Calculated properties

Calculations on AlIrMgZr (F4̄3m) with PET-OMat-S (machine-learned potential) yield a Voigt–Reuss–Hill shear modulus of 59.64 GPa, a polycrystalline Young's modulus (Hill) of 156.5 GPa, an elastic stiffness c11 of 181.3 GPa, an elastic stiffness c12 of 117.2 GPa, an elastic stiffness c44 of 90.27 GPa and a Poisson's ratio (Voigt–Reuss–Hill average) of 0.312.
Calculations on Rh₃Ru (Cmmm) with PET-MAD-S 1.6 (machine-learned potential) yield a Voigt–Reuss–Hill shear modulus of 158.2 GPa, a polycrystalline Young's modulus (Hill) of 393.1 GPa, a Poisson's ratio (Voigt–Reuss–Hill average) of 0.243, a polycrystalline longitudinal sound velocity of 6.098 km s⁻¹, a transverse acoustic velocity vT in polycrystalline form of 3.555 km s⁻¹ and a Debye temperature from elastic constants of 491.9 K. Experiment gives Rh0.75Ru0.25 (alloy, Fm-3m) a Debye temperature of 396.9 K (calorimetric, from 1.4 to 4.2 K data, low-temperature specific heat).